Calculated properties

Mo/o-ZrO2/Mo stack in short circuit ((001)-oriented Pca2_1 film, (110)-oriented metal), 8 cation planes thick, bcc Mo strained to fit the film, abrupt single-domain model, polarization counted from cubic fluorite, with 1/2 O removed for each outermost cation at its top interface, at the top electrode / PBEsol on r²SCAN+rVV10 geometries (remark: the same calculation in r2SCAN+rVV10 missed its lab check; includes any change in the interface's bonding) / ΔΦB for electrons (P away from electrode − P toward electrode) 0.26 eV
ferroelectric Pca2_1 ZrO2(001) film sandwiched between Ti-terminated TiN(111) electrodes under short-circuit conditions, 8 cation planes thick, rock-salt TiN strained to fit the film, abrupt single-domain model, polarization counted from cubic fluorite, with 1/2 O removed and 1/2 N added for each outermost cation at its top interface, at the bottom electrode / RPBE on r²SCAN+rVV10 geometries (remark: the same calculation in r2SCAN+rVV10 missed its lab check; a band edge is near the Fermi level in r2SCAN+rVV10, so carriers may spill into the film; electrons in the film probably pin an interface's barrier; includes any change in the interface's bonding) / ΔΦB for electrons (P away from electrode − P toward electrode) 0.54 eV
shorted capacitor of wurtzite AlN (0001) on Pt(111) and under Ti-ended TiN(111), 8 cation planes thick, fcc Pt and rock-salt TiN strained to fit the film, abrupt single-domain model, at the top electrode / PBEsol on r²SCAN+rVV10 geometries (remark: the same calculation in r2SCAN+rVV10 missed its lab check; an electrode reconstructed; includes any change in the interface's bonding) / ΔΦB for electrons (P away from electrode − P toward electrode) -0.32 eV
Rh/o-Hf0.5Zr0.5O2/Rh stack in short circuit ((001)-oriented Pca2_1 film, (111)-oriented metal), 8 cation planes thick, ordered alloy, fcc Rh strained to fit the film, abrupt single-domain model, polarization counted from cubic fluorite / LDA on r²SCAN+rVV10 geometries (remark: the same calculation in r2SCAN+rVV10 missed its lab check; the electrode is strained by up to 5.4%; includes any change in the interface's bonding) / ΔΦB for electrons (P away from electrode − P toward electrode) -0.53 eV
zero-bias junction of w-Al0.86B0.14N(0001) with Nb-terminated NbN(111) on both sides, 8 cation planes thick, ordered alloy with zigzag chains of the rarer cation, rock-salt NbN strained to fit the film, single domain / LDA on r²SCAN+rVV10 geometries (remark: the same calculation in r2SCAN+rVV10 missed its lab check; an electrode reconstructed; an interface reacted; includes any change in the interface's bonding) / ΔΦB for electrons (P away from electrode − P toward electrode) -0.39 eV
ferroelectric Pca2_1 Hf0.5Zr0.5O2(001) film sandwiched between O-terminated RuO2(100) electrodes under short-circuit conditions, 8 cation planes thick, ordered alloy, rutile RuO2 strained to fit the film, abrupt single-domain model, polarization counted from cubic fluorite, with 1/2 O added and 1/2 H added for each outermost cation at its top interface, at the bottom electrode / r²SCAN+rVV10 (remark: this method missed its lab check; sensitive to spin; includes any change in the interface's bonding) / ΔΦB for electrons (P away from electrode − P toward electrode) 1.53 eV / effective screening length λ_eff 0.157 Å
W/o-Hf0.5Zr0.5O2/W stack in short circuit ((001)-oriented Pca2_1 film, (110)-oriented metal), 8 cation planes thick, ordered alloy, bcc W strained to fit the film, abrupt single-domain model, polarization counted from cubic fluorite, with 1/6 O removed for each outermost cation at its top interface, at the bottom electrode / PBEsol on r²SCAN+rVV10 geometries (remark: the same calculation in r2SCAN+rVV10 missed its lab check; includes any change in the interface's bonding) / ΔΦB for electrons (P away from electrode − P toward electrode) -0.46 eV
Ru/o-ZrO2/Ru stack in short circuit ((111)-oriented Pca2_1 film, (0001)-oriented metal), 6 cation planes thick, hcp Ru strained to fit the film, abrupt single-domain model, polarization counted from cubic fluorite, with 1/2 H added for each outermost cation at its top interface, at the bottom electrode / TASK on r²SCAN+rVV10 geometries (remark: the same calculation in r2SCAN+rVV10 missed its lab check; includes any change in the interface's bonding) / ΔΦB for electrons (P away from electrode − P toward electrode) -0.25 eV
a shorted capacitor of polar (Pca21) HfO2 (001) between W(110) electrodes, 10 cation planes thick, bcc W strained to fit the film, abrupt single-domain model, polarization counted from cubic fluorite / RPBE on r²SCAN+rVV10 geometries (remark: the same calculation in r2SCAN+rVV10 missed its lab check; includes any change in the interface's bonding) / ΔΦB for electrons (P away from electrode − P toward electrode) -0.45 eV
capacitor stack at 0 V (film: wurtzite Zn0.67Mg0.33O (0001), both electrodes: Ti-terminated TiB2 (0001)), 8 cation planes thick, ordered alloy with zigzag chains of the rarer cation, AlB2-type TiB2 strained to fit the film, single domain / RPBE on r²SCAN+rVV10 geometries (remark: the same calculation in r2SCAN+rVV10 missed its lab check; the electrode is strained by up to 7.3%; an interface reacted; carriers spilled into the film in r2SCAN+rVV10, so barriers and fields reflect a pinned band edge, not the interface; includes any change in the interface's bonding) / ΔΦB for electrons (P away from electrode − P toward electrode) -1.51 eV
Nb/o-Hf0.5Zr0.5O2/Nb stack in short circuit ((001)-oriented Pca2_1 film, (110)-oriented metal), 8 cation planes thick, ordered alloy, bcc Nb strained to fit the film, abrupt single-domain model, polarization counted from cubic fluorite / PBEsol with a finer k-mesh on r²SCAN+rVV10 geometries (remark: the same calculation in r2SCAN+rVV10 missed its lab check; includes any change in the interface's bonding) / ΔΦB for electrons (P away from electrode − P toward electrode) 0.04 eV
ferroelectric orthorhombic (Pca2_1) Hf0.5Zr0.5O2(111) sandwiched between short-circuited Pt(111) electrodes, 6 cation planes thick, ordered alloy, fcc Pt strained to fit the film, abrupt single-domain model, polarization counted from cubic fluorite, with 1/2 O removed for each outermost cation at its top interface, at the top electrode / TASK on r²SCAN+rVV10 geometries (remark: the same calculation in r2SCAN+rVV10 missed its lab check; an electrode reconstructed; includes any change in the interface's bonding) / ΔΦB for electrons (P away from electrode − P toward electrode) -0.05 eV